Calculated properties

binary-encounter-Bethe (BEB) theory on Hartree-Fock orbitals with an ωB97M-V threshold predicts that gaseous PMe2(NEtMe) (name: (ethylmethylamino)dimethylphosphine) (remark: not checked against measurements) has an electron-impact ionisation rate coefficient for Maxwellian electrons at kT = 2 eV of 7.2e-16 m³/s, an electron-impact ionisation rate coefficient for Maxwellian electrons at kT = 3 eV of 4.8e-15 m³/s, an electron-impact ionisation rate coefficient for Maxwellian electrons at kT = 5 eV of 2.8e-14 m³/s and an electron-impact ionisation rate coefficient for Maxwellian electrons at kT = 10 eV of 1.4e-13 m³/s.

binary-encounter-Bethe (BEB) theory on G0W0 levels//ωB97X-D3(BJ) predicts that gaseous PH2Et (name: ethylphosphine) (remark: not checked against measurements) has an electron-impact ionisation rate coefficient for Maxwellian electrons at kT = 2 eV of 2.9e-16 m³/s, an electron-impact ionisation rate coefficient for Maxwellian electrons at kT = 3 eV of 2.3e-15 m³/s, an electron-impact ionisation rate coefficient for Maxwellian electrons at kT = 5 eV of 1.5e-14 m³/s and an electron-impact ionisation rate coefficient for Maxwellian electrons at kT = 10 eV of 7.8e-14 m³/s.

binary-encounter-Bethe (BEB) theory on G0W0 levels//ωB97X-D3(BJ) predicts that gaseous ScH2(OH) (name: dihydrido(hydroxo)scandium) (remark: not checked against measurements) has an electron-impact ionisation rate coefficient for Maxwellian electrons at kT = 2 eV of 3.1e-16 m³/s, an electron-impact ionisation rate coefficient for Maxwellian electrons at kT = 3 eV of 2.3e-15 m³/s, an electron-impact ionisation rate coefficient for Maxwellian electrons at kT = 5 eV of 1.3e-14 m³/s and an electron-impact ionisation rate coefficient for Maxwellian electrons at kT = 10 eV of 5.9e-14 m³/s.

binary-encounter-Bethe (BEB) theory on G0W0 levels//ωB97X-D3(BJ) predicts that gaseous ClO3F (name: fluorotrioxochlorine) (remark: not checked against measurements) has an electron-impact ionisation rate coefficient for Maxwellian electrons at kT = 2 eV of 2.4e-17 m³/s, an electron-impact ionisation rate coefficient for Maxwellian electrons at kT = 3 eV of 3.7e-16 m³/s, an electron-impact ionisation rate coefficient for Maxwellian electrons at kT = 5 eV of 4.1e-15 m³/s and an electron-impact ionisation rate coefficient for Maxwellian electrons at kT = 10 eV of 3.2e-14 m³/s.

binary-encounter-Bethe (BEB) theory on G0W0 levels//ωB97X-D3(BJ) predicts that gaseous MgCp(OSiMe3) (name: (cyclopentadienyl)(trimethylsiloxo)magnesium) (remark: not checked against measurements) has an electron-impact ionisation rate coefficient for Maxwellian electrons at kT = 2 eV of 8.8e-16 m³/s, an electron-impact ionisation rate coefficient for Maxwellian electrons at kT = 3 eV of 6.7e-15 m³/s, an electron-impact ionisation rate coefficient for Maxwellian electrons at kT = 5 eV of 4.2e-14 m³/s and an electron-impact ionisation rate coefficient for Maxwellian electrons at kT = 10 eV of 2.1e-13 m³/s.

binary-encounter-Bethe (BEB) theory on G0W0 levels//ωB97X-D3(BJ) predicts that gaseous tBuCl (name: tert-butyl chloride) (remark: not checked against measurements) has an electron-impact ionisation rate coefficient for Maxwellian electrons at kT = 2 eV of 2.4e-16 m³/s, an electron-impact ionisation rate coefficient for Maxwellian electrons at kT = 3 eV of 2.4e-15 m³/s, an electron-impact ionisation rate coefficient for Maxwellian electrons at kT = 5 eV of 1.8e-14 m³/s and an electron-impact ionisation rate coefficient for Maxwellian electrons at kT = 10 eV of 1e-13 m³/s.

binary-encounter-Bethe (BEB) theory on G0W0 levels//ωB97X-D3(BJ) gives gaseous SeH(vinyl) (name: hydrido(vinyl)selenium) (remark: not checked against measurements) an electron-impact ionisation rate coefficient for Maxwellian electrons at kT = 2 eV of 4.7e-16 m³/s, an electron-impact ionisation rate coefficient for Maxwellian electrons at kT = 3 eV of 3.1e-15 m³/s, an electron-impact ionisation rate coefficient for Maxwellian electrons at kT = 5 eV of 1.7e-14 m³/s and an electron-impact ionisation rate coefficient for Maxwellian electrons at kT = 10 eV of 8e-14 m³/s.

binary-encounter-Bethe (BEB) theory on G0W0 levels//ωB97X-D3(BJ) predicts that gaseous Ru(CO)(PMe3) (name: carbonyl(trimethylphosphine)ruthenium) (remark: not checked against measurements; a ground state's spin is unsure) has an electron-impact ionisation rate coefficient for Maxwellian electrons at kT = 2 eV of 3.2e-15 m³/s, an electron-impact ionisation rate coefficient for Maxwellian electrons at kT = 3 eV of 1.4e-14 m³/s, an electron-impact ionisation rate coefficient for Maxwellian electrons at kT = 5 eV of 5.8e-14 m³/s and an electron-impact ionisation rate coefficient for Maxwellian electrons at kT = 10 eV of 2.3e-13 m³/s.

binary-encounter-Bethe (BEB) theory on Hartree-Fock orbitals with an ωB97M-V threshold gives gaseous Mn(OH)(acac) (name: (acetylacetonato)(hydroxo)manganese) (remark: not checked against measurements) an electron-impact ionisation rate coefficient for Maxwellian electrons at kT = 2 eV of 3.4e-16 m³/s, an electron-impact ionisation rate coefficient for Maxwellian electrons at kT = 3 eV of 2.7e-15 m³/s, an electron-impact ionisation rate coefficient for Maxwellian electrons at kT = 5 eV of 1.8e-14 m³/s and an electron-impact ionisation rate coefficient for Maxwellian electrons at kT = 10 eV of 1e-13 m³/s.

binary-encounter-Bethe (BEB) theory on G0W0 levels//ωB97X-D3(BJ) predicts that gaseous FeCp(SiH3)(CO)2 (name: dicarbonyl(cyclopentadienyl)(silyl)iron) (remark: not checked against measurements) has an electron-impact ionisation rate coefficient for Maxwellian electrons at kT = 2 eV of 7.4e-16 m³/s, an electron-impact ionisation rate coefficient for Maxwellian electrons at kT = 3 eV of 5.3e-15 m³/s, an electron-impact ionisation rate coefficient for Maxwellian electrons at kT = 5 eV of 3.2e-14 m³/s and an electron-impact ionisation rate coefficient for Maxwellian electrons at kT = 10 eV of 1.7e-13 m³/s.

binary-encounter-Bethe (BEB) theory on G0W0 levels//ωB97X-D3(BJ) gives gaseous SnCl4(SMe2) (name: tetrachloro(dimethyl sulfide)tin) (remark: not checked against measurements) an electron-impact ionisation rate coefficient for Maxwellian electrons at kT = 2 eV of 5.5e-16 m³/s, an electron-impact ionisation rate coefficient for Maxwellian electrons at kT = 3 eV of 5.2e-15 m³/s, an electron-impact ionisation rate coefficient for Maxwellian electrons at kT = 5 eV of 3.7e-14 m³/s and an electron-impact ionisation rate coefficient for Maxwellian electrons at kT = 10 eV of 1.9e-13 m³/s.

binary-encounter-Bethe (BEB) theory on Hartree-Fock orbitals with an ωB97M-V threshold predicts that gaseous MnBr3 (name: manganese tribromide) (remark: not checked against measurements; its ionization threshold is unsure) has an electron-impact ionisation rate coefficient for Maxwellian electrons at kT = 2 eV of 3.4e-16 m³/s and an electron-impact ionisation rate coefficient for Maxwellian electrons at kT = 3 eV of 3.1e-15 m³/s.